Computed values

monoclinic C13H18N2O4 (Cc, No. 9) by r2SCAN+rVV10 shifted to the HSE06 gap -> refractive index at 589 nm for light polarized at 30° to a 1.51, index of refraction along b at a wavelength of 589 nm 1.88, refractive index at 23° from [001] at a wavelength of 589 nm 1.89